{"formula": "bare ruthenium(0001)", "case": "reaction Ru(C6H6)(chd) → Ru(chd)* + C6H6* (Ru(C6H6)(chd) = (benzene)(1,3-cyclohexadiene)ruthenium) at a full inhibitor layer of aniline (bound by aniline → C6H6N* + ½ H2; 1.9 per nm²), 1.57 nm² cell, gas at 10 Pa", "xc": "transition-state theory on r²SCAN+rVV10", "remark": "not checked against measurements; from a constrained structure, not a true saddle; the inhibitors move aside, over an unknown barrier; the top may be a constrained point on the way into the layer; with estimated vibrations", "log10(A / s⁻¹) for the reaction from the adsorbed state at 250 °C": 12.9, "log10[k(250 °C)/s⁻¹] for the adsorbed precursor state reacting": 1.7}